DFT results

We ran DFT (LDA) on zinc-blende SiC and found that its energy per atom referenced to the P63mc structure is 1.27 meV atom⁻¹.